Simulation summary

| compound | symmetry | case | method | remark | result |
|---|---|---|---|---|---|
| Al4CuNi2Pt | #99 | - | vdW-DF | - | electronic density of states near the Fermi level (within about 0.2 eV) 0.312 states/eV per atom |
| MgPtTe | #216 | neutral antisite Mg on the Pt sublattice, 24-atom supercell | DFT-LDA | - | electronic density of states near the Fermi level (within about 0.4 eV) 0.290 states/eV per atom |
| AgCd2Cu3Si2Te8 | #5 | - | DFT (r2SCAN) | - | ΔE_f -0.23 eV atom⁻¹ |
| MnPRb | #129 | neutral P vacancy, 24-atom supercell, referenced to the pure elements | DFT (PBEsol) | doubtful: the run may have ended in a false, metastable or unconverged electronic or spin state | defect formation energy 3.79 eV |
| Pt2SnBi | - | (001) film, about 15 Å thick ({10-10} on the underlying hexagonal axes) | optB88-vdW | - | work function Φ 4.23 eV |
| FeSc4Zn3 | #123 | - | DFT (r2SCAN) | - | B_0 90 GPa |
| ordered Cd0.8Zn0.2S0.6Se0.4 (010) surface | #8 | 4.1 Å thick film | hybrid DFT (HSE06) | - | electron affinity (EA) 3.44 eV |
| BeP2 (beryllium diphosphide) | #15 | Ir-on-P substitution (site 1 of 5), site fraction 1/16 | evGW0@r2SCAN | - | calculated widest gap in the density of states around E_F 1.309 eV; calculated energy gap between occupied and unoccupied states 1.309 eV |
| AgSr5Zn4 (101) surface | #123 | 3.7 Å thick film | hybrid DFT (HSE06) | - | work function Φ 2.96 eV |
| AgAu7CuSn2 | #8 | - | hybrid DFT (HSE06) | - | V/N 18.8 A^3/atom |
| wurtzite cadmium oxide (11-20) surface | - | 14.5 Å thick film | hybrid DFT (HSE06) | - | ionization energy 6.41 eV |
| Ir3PtNi4Si8 | Pm | neutral Ni interstitial, 32-atom cell | optB88-vdW | - | electronic density of states near the Fermi level (within about 0.4 eV) 0.252 states/eV per atom |